DFT results

| Compound | Case | Theory | Remark | Result |
|---|---|---|---|---|
| bilayer of GaSe-type GaInS2 (S-In-Ga-S from the bottom) on SnS2 in AbC BaaB stacking | sites labeled bottom to top, uppercase for anions and lowercase for cations, strained to the same lattice parameter | rev-vdW-DF2 | not checked against measurements | energy of the valence band top measured from the vacuum level above -6.269 eV; CBM energy referenced to the top-surface vacuum level -5.175 eV |
| GaN(0001) with OH on three of every four top Ga atoms and H2O on the fourth, with adsorbed GeH4 | 0.95 intact molecules per nm² | ωB97M-V//r²SCAN+rVV10 | not checked against measurements; the slab has an unscreened polarization field; the surface is metastable, as it has a lower form | binding energy to the surface (negative if bound) -0.23 eV |